Calculated properties

[HSE06 ΔSCF on r2SCAN+rVV10 geometries] amorphous Si3N4 surface with 4.3 NH2 and 4.3 NH groups per nm², N atom (bonded to 2 C and Zr, and to Si of the surface) of intact adsorbed Zr(NMe2)4, coverage 0.86 per nm² (remark: its lab check passed, but had no case like this; one small patch, and a learned potential made the glass; the surface is metastable, as it has a lower form; partly dissociated, with a bond stretched by over 18%; a bond of the surface opens): N 1s BE (vs. E_vac of the adsorbate-free surface, one-point calibration to experiment) = 403.56 eV, N 1s binding energy shift relative to the substrate peak = 2.49 eV
[PBEsol ΔSCF on r2SCAN+rVV10 geometries] silanol-terminated SiO2 (α-cristobalite, (101) face) with 4.9 single ≡Si–OH sites per nm², N atom (in C7H10HfN; bonded to 2 C and Hf; accepting an H bond from O) of the adsorbed product of the step O-Hf(C5H5)(NMe2)2* → O-Hf(C5H5)(NMeCH2)* + HNMe2 (earlier: HfCp(NMe2)3 binds at O-H and loses NMe2 as HNMe2), coverage 0.61 per nm² (remark: its lab check passed, but had no case like this; the product may have lower forms): N 1s BE (vs. E_vac of the adsorbate-free surface, one-point calibration to experiment) = 402.95 eV